{"compound": "P42/nmc HfO2 containing 3.12 cation% Y, 3.12 cation% Sc and compensating vacancies on 1.56% of O sites", "system": "stress-free, one quasi-random Hf30YScO63 cell", "method": "HSE06 hybrid DFT", "remark": "not checked against measurements; the tetragonal cell is distorted, and is tetragonal only on average", "calculated band gap (counting any defect levels) [eV]": 5.9}
{"compound": "non-polar orthorhombic (Pbcn) HfO2 with La on 3.12% of the cation sites, Gd on 3.12% of the cation sites and compensating vacancies on 1.56% of the O sites", "system": "stress-free, one quasi-random Hf30LaGdO63 cell", "method": "HSE06 on r2SCAN+rVV10 geometries", "remark": "not checked against measurements; 4f levels left out", "calculated band gap (counting any defect levels) [eV]": 5.0}